DFT results

1. orthorhombic PbB₂Se₄ in Pmna: HSE volume 21.2 Å³ per atom
2. Sc4HfN4 in R-3m: r²SCAN volume 12.9 Å³ per atom
3. tetragonal strontium gallium germanide (SrGa₃Ge) in I4mm: r2SCAN+rVV10 volume 21.2 Å³ per atom
4. monoclinic SrSnGeO₅ in C2/c: r2SCANh volume 13.4 Å³ per atom
5. orthorhombic hafnium titanium nitride (HfTi₂N) in Cmmm: r²SCAN volume 14.8 Å³ per atom
6. orthorhombic mercury zinc selenide (Hg₂ZnSe₃) in Imm2: r²SCAN volume 27.0 Å³ per atom
7. Ho3Cd8 in R-3m: r²SCAN volume 23.2 Å³ per atom
8. scheelite-type BaWO₄ in I4₁/a: r2SCANh volume 16.8 Å³ per atom
9. Sr3Pd2Bi3 in Cmcm: r2SCAN+rVV10 volume 28.5 Å³ per atom
10. monoclinic barium antimonide (BaSb₃) in C2/m: optB86b-vdW volume 34.3 Å³ per atom
11. ScInTe3 in R3m: optB88-vdW volume 33.5 Å³ per atom
12. Ag2InBSe4 in I-4: HSE volume 23.5 Å³ per atom